Formula  Space group  Case  Method  Result
KTaO3  Pm-3m  As substituting for O, 1 in 24  PBE0  theoretical energy of the lowest unoccupied state relative to the highest occupied state 0.000 eV; net spin magnetic moment per cell 1 μ_B; max. atomic spin moment ms 0.420 μ_B
TiSTe  -  neutral titanium-on-tellurium antisite defect in a sheet, with +1% equibiaxial in-plane strain applied to a 36-atom cell  PBE  theoretical energy of the lowest unoccupied state relative to the highest occupied state 0.000 eV